a C vacancy near the interface of nitrided SiO2 on the polar faces of 4H-SiC, 6.4 Å into the 4H-SiC from interface 1, the Si face, (0001), of 4H-SiC against nitrided SiO2, at a site bonded to 4 Si
functional: HSE06 hybrid DFT
remark: one site in one model; this method missed its lab check
E_opt(0 → -1) above EV of 4H-SiC: 3.26 eV
Franck-Condon shift in the final state of the 0 → -1 charge transition: 0.52 eV
E_opt(-1 → 0) above EV of 4H-SiC: 2.16 eV
Franck-Condon shift in the final state of the -1 → 0 charge transition: 0.58 eV
ΔQ (0/-1): 1.7 amu^½ Å

C-for-Si substitution in the near-interface region of the Al₂O₃/4H-SiC(0001) stack, depth 3.4 Å in 4H-SiC from interface 1, Si-face (0001) 4H-SiC/Al₂O₃, 4-fold C-coordinated site
functional: HSE06 hybrid DFT
remark: one site in one model; one charge is only metastable; this method missed its lab check
E_opt(-2 → -1) above EV of 4H-SiC: 2.31 eV
Franck-Condon shift in the final state of the -2 → -1 charge transition: 0.84 eV
ΔQ (-1/-2): 1.3 amu^½ Å